Simulation summary

Formula & Space group & System & Method & Result \\
\hline
Al4NSb3 & I-42m & - & HSE06 hybrid DFT & calculated direct gap E$_g$,dir 0.947 eV \\
GeSi$_2$Sn & Cc, No. 9 & -2% uniaxial strain along [001] & HSEsol & calculated direct gap E$_g$,dir 0.800 eV; energy relative to the unstrained structure 3.983 meV per atom; uniaxial stress (+ tensile, − compressive) -2.715 GPa \\
Sb2Se2Te & R3m & +2.4% uniaxial strain along [1-100], other dimensions held & HSE06+D3(BJ) & calculated direct gap E$_g$,dir 0.451 eV; energy relative to the unstrained structure 4.514 meV per atom; uniaxial stress (+ tensile, − compressive) 2.318 GPa \\
Be$_2$MgTe$_3$ & Cc, No. 9 & - & DFT (PBEsol) & calculated direct gap E$_g$,dir 2.216 eV \\
CaLaO$_6$SbZn & Cm, No. 8 & - & HISS+SOC & calculated direct gap E$_g$,dir 5.570 eV; G$_{Hill}$ 59.87 GPa; modulus of elasticity (Hill average) 159.7 GPa; Hill-averaged Poisson ratio 0.333; longitudinal wave velocity of the polycrystalline aggregate 6.188 km/s; transverse sound velocity v$_t$ of the polycrystalline aggregate 3.094 km/s \\
Al$_3$As$_2$Sb & P3m1, No. 156 & +2% biaxial strain in the (0001) plane & RS-DDH & calculated direct gap E$_g$,dir 1.156 eV \\
Mg4CdO5 & C2/m & - & r2SCAN meta-GGA & calculated direct gap E$_g$,dir 3.917 eV \\
Al$_2$GaInN$_4$ & P$\bar{4}$2m, No. 111 & at 5 GPa & SOGGA11-X & calculated direct gap E$_g$,dir 5.248 eV \\